{"compound": "BiSbSe2Te", "space_group": "R3m, #160", "system": "(0001)-plane biaxial strain: +1.5%, cell clamped out of plane", "method": "r2SCAN+D3(BJ)", "strain-induced change in total energy [meV atom⁻¹]": 4.124, "⟨σ_∥⟩ (tension positive) [GPa]": 1.493}
{"compound": "chalcopyrite BeGeP2", "system": "+1.5% [001] uniaxial strain", "method": "SCAN", "strain-induced change in total energy [meV atom⁻¹]": 1.651, "uniaxial stress (tension positive) [GPa]": 2.091}
{"compound": "bilayer iridate Sr3Ir2O7", "space_group": "Ccce, #68", "system": "-2% [100] uniaxial strain", "method": "SevenNet-l3i5 (machine-learned potential)", "strain-induced change in total energy [meV atom⁻¹]": 1.822, "uniaxial stress (tension positive) [GPa]": -2.123}
{"compound": "NiSnNb2O8", "space_group": "C2/m, #12", "system": "(001)-plane biaxial strain: +1%, cell clamped out of plane", "method": "PET-OMat-S (machine-learned potential)", "strain-induced change in total energy [meV atom⁻¹]": 2.011, "⟨σ_∥⟩ (tension positive) [GPa]": 2.213}